Calculated properties

Q: What does r2SCAN+rVV10 give for the reaction Ti-O + CH3OH → Ti-OCH3 + H-O of one molecule with one Ti-O bond in amorphous TiO2 (lowest found in a search over such bonds) (remark: barely checked against measurements; a learned potential made the glass; probably about 0.2 eV too low, to judge by coupled cluster on molecules; the search is unsure in glasses with a metal; the molecule may have easier ways to react; the attacked bond doesn't fully break)?
A: The transition state energy E_TS (referenced to the free gas and pristine glass) is 0.05 eV.

Task: estimate the PBE0-D3(BJ) on r2SCAN+rVV10 geometries result for the reaction Se-Se + H2O → Se-OH + H-Se of one molecule with one Se-Se bond in As2Se3 in non-crystalline form (at one 2.36 Å bond picked for a low product, with the attacked Se bonded to 1 Se and 1 As, and the leaving Se to 1 Se and 1 As at an angle of 108° to the bond) (remark: barely checked against measurements; a learned potential made the glass; other bonds change too; probably about 0.2 eV too low, to judge by coupled cluster on molecules; the highest of 2 saddles; a higher saddle may lie on the way).
Answer: transition state energy E_TS (referenced to the free gas and pristine glass) 2.04 eV and barrier height from the molecule's lowest-energy configuration adjacent to the bond 2.54 eV

Task: estimate the HSE06-D3(BJ)//r2SCAN+rVV10 result for the etch step (*O)SiF3 + Cl(g) → *O• + SiClF3(g) (Cl• breaking the last Si-O back bond, from the Si side; once the site has reacted with 1 HF) on amorphous SiO2 (4.1 F nm⁻²) (Si site with initial d(Si–F) = 1.56, 1.56, 1.57 Å and d(Si–O) = 1.60 Å, 1.45 nm² supercell) (remark: this method missed its lab check on barriers; one patch of a glass that a learned potential made; one site of one small amorphous model; semilocal DFT tends to lower or remove radicals' barriers; the surface is metastable, as it has a lower form; without the halogen atom's spin-orbit coupling).
Answer: TS energy relative to separated reactants 0.99 eV

Q: What does PBE0-D3(BJ) on r2SCAN+rVV10 geometries give for the reaction In-O + H2 → In-H + H-O of one molecule with one In-O bond in amorphous InGaZnO4 (at one 2.2 Å bond picked for a low transition state, with the attacked In bonded to 5 O, and the leaving O to 2 Zn and 2 In at angles of 103°, 104° and 105° to the bond) (remark: barely checked against measurements; a learned potential made the glass; other bonds change too; probably about 0.2 eV too low, to judge by coupled cluster on molecules; the search is unsure in glasses with a metal; reducing the cations instead may be far more favourable; includes a lasting rearrangement of the glass)?
A: The transition state energy E_TS (referenced to the free gas and pristine glass) is 0.99 eV.

Q: What does RPBE//r2SCAN+rVV10 give for the reaction N-Al(NH2)(OiPr)* + NH3 → N-Al(NH2)2* + iPrOH (co-reactant's ligand exchange; following N-H* + AlMe2(OiPr) → N-AlMe(OiPr)* + CH4 and then N-AlMe(OiPr)* + NH3 → N-Al(NH2)(OiPr)* + CH4; the grafted Al is bonded to one N and two NH2 of the surface) on β-Si3N4(0001) with 6.0 NH2 and 6.0 NH per nm² (1.50 nm² cell) (remark: r2SCAN+rVV10 missed its lab check on barriers)?
A: The E_TS relative to the separated reactants is 1.21 eV and the reverse activation energy relative to the adsorbed products is 0.99 eV.

Q: What does rev-vdW-DF2 on r2SCAN+rVV10 geometries give for the reaction Si-Si + H2 → Si-H + H-Si of one molecule with one Si-Si bond in SiN:H (Si-rich, amorphous, H content 13 at.%, model Si52N56H16) (one typical scissile bond of 2.37 Å, first coordination shell of the attacked Si: 1 H, 2 N, 1 Si, of the leaving Si: 2 N, 2 Si at 105°, 115° and 124° from the bond) (remark: barely checked against measurements; the glass is a bond-switching model; other bonds change too; probably about 0.2 eV too low, to judge by coupled cluster on molecules; the highest of 2 saddles; a higher saddle may lie on the way)?
A: The transition state energy E_TS (referenced to the free gas and pristine glass) is 2.17 eV and the barrier height from the molecule's lowest-energy configuration adjacent to the bond is 0.50 eV.

Task: estimate the r2SCAN on r2SCAN+rVV10 geometries result for the reaction Si-O + NH3 → Si-NH2 + H-O of one molecule with one Si-O bond in amorphous CaMgSi2O6 (at one 1.68 Å bond picked as typical, with the attacked Si bonded to 4 O, and the leaving O to 2 Si and 1 Mg at angles of 96° and 126° to the bond) (remark: barely checked against measurements; a learned potential made the glass; other bonds change too; probably about 0.2 eV too low, to judge by coupled cluster on molecules; the search is unsure in glasses with a metal; includes a lasting rearrangement of the glass).
Answer: transition state energy E_TS (referenced to the free gas and pristine glass) 2.29 eV

Q: What does rev-vdW-DF2 on r2SCAN+rVV10 geometries give for the reaction S-S + H2O → S-OH + H-S of one molecule with one S-S bond in GeS2 in non-crystalline form (single bond picked as typical, 2.06 Å, attacked S with S/Ge neighbour counts 1/1, leaving S with S/Ge counts 1/1, angle 102° to the bond) (remark: barely checked against measurements; a learned potential made the glass; probably about 0.2 eV too low, to judge by coupled cluster on molecules; the highest of 2 saddles)?
A: The transition state energy E_TS (referenced to the free gas and pristine glass) is 2.35 eV and the barrier height from the molecule's lowest-energy configuration adjacent to the bond is 2.62 eV.

Task: estimate the rev-vdW-DF2 on r2SCAN+rVV10 geometries result for the reaction Si-O + H2S → Si-SH + H-O of one molecule with one Si-O bond in porous low-k organosilicate glass (SiCOH) with two methyl groups per three Si atoms (simulated as Si27C18O45H54) (site selected as typical, Si–O distance 1.61 Å, first shell of 4 O for the attacked Si and 2 Si for the leaving O, Si–O–Si = 149°) (remark: barely checked against measurements; the glass is a bond-switching model; probably about 0.2 eV too low, to judge by coupled cluster on molecules).
Answer: transition state energy E_TS (referenced to the free gas and pristine glass) 1.76 eV and barrier height from the molecule's lowest-energy configuration adjacent to the bond 2.17 eV

Q: What does HSE06-D3(BJ)//r2SCAN+rVV10 with a CCSD(T) cluster correction give for the etch step (*Si)SiF3 + Br(g) → *Si• + SiBrF3(g) (Br• breaking the last Si-Si back bond; once the site has reacted with 2 F2) on Si(110), with one F on each top Si atom (1.25 nm² cell) (remark: this method missed its lab check on barriers; a lower path may exist; semilocal DFT tends to lower or remove radicals' barriers; without the halogen atom's spin-orbit coupling)?
A: The TS energy relative to separated reactants is 0.67 eV.

Task: estimate the rev-vdW-DF2 on r2SCAN+rVV10 geometries result for the reaction Si-C + HCl → Si-Cl + H-C of one molecule with one Si-C bond in hydrogenated amorphous SiC with 42 atomic percent hydrogen (simulated as Si40C44H60) (average of 3 typical bonds) (remark: barely checked against measurements; the glass is a bond-switching model; probably about 0.2 eV too low, to judge by coupled cluster on molecules; many such bonds gave no path; at some sites a higher saddle may lie on the way).
Answer: transition state energy E_TS (referenced to the free gas and pristine glass) 2.51 eV and barrier height from the molecule's lowest-energy configuration adjacent to the bond 1.57 eV

Q: What does PBE0-D3(BJ) on r2SCAN+rVV10 geometries give for the reaction Al-O + H2 → Al-H + H-O of one molecule with one Al-O bond in Al2SiO5 in non-crystalline form (lowest value found among bonds of this type) (remark: barely checked against measurements; a learned potential made the glass; probably about 0.2 eV too low, to judge by coupled cluster on molecules; the search is unsure in glasses with a metal)?
A: The transition state energy E_TS (referenced to the free gas and pristine glass) is 0.58 eV.